Computed values

formula & symmetry & system & theory & result \\
\hline
alpha-quartz SiO$_{2}$ & P3$_{2}$21 & defect pair of a substitutional magnesium impurity at the silicon site and a substitutional tin impurity at the silicon site (MgSi–SnSi), q = -2 & r2SCAN & Bader charge of O (one atom 1.1 Å from the defect's centre) -1.24 e; Bader charge of O (one atom 2.2 Å from the defect's centre) -1.59 e; Bader charge of O (one atom 2.6 Å from the defect's centre) -1.46 e; Bader charge of O (one atom 2.7 Å from the defect's centre) -1.58 e; Bader charge of O (one atom 3.0 Å from the defect's centre, the lower in value of 2 sorts there) -1.58 e; Bader charge of O (one atom 3.0 Å from the defect's centre, the higher in value of 2 sorts there) -1.46 e \\
monoclinic HfO$_{2}$ & P2$_{1}$/c & nickel interstitial (Ni$_{\mathrm{i}}$), charge 0, atom: O with 1 Ni at 1.87 Å and 3 Hf at 2.09 to 2.21 Å, 1.9 Å from the defect & r2SCAN & Bader charge of O (ground state) -1.26 e; change in the Bader charge of O (from the perfect crystal) 0.04 e \\
HfZrO4 & Pc & Al on Hf's site next to a vacancy of O, polar orthorhombic phase, Hf and Zr in alternate (001) planes, charge +1, on the O site with 2 Hf at 2.04 to 2.13 Å and 1 Zr at 2.17 Å & r2SCAN & Bader charge of O (one atom 3.7 Å from the defect's centre) -1.33 e; Bader charge of Zr (one atom 3.9 Å from the defect's centre) 2.67 e; Bader charge of O (one atom 5.0 Å from the defect's centre) -1.33 e; Bader charge of O (one atom 5.1 Å from the defect's centre) -1.32 e; Bader charge of Zr (one atom 5.6 Å from the defect's centre) 2.67 e \\
hydroxylated α-Al2O3(1-102), with 4.1 terminal OH and 4.1 bridging OH per nm² & - & surface O atom (bonded to 4 Al; 3.5 Å below the surface's top heavy atom; O-Al 1.85 to 1.97 Å; one of 5 alike) & r2SCAN on r2SCAN+rVV10 geometries & Bader charge of O (ground state) -1.68 e; Bader charge of O (with the core hole, counting its charge) -0.96 e \\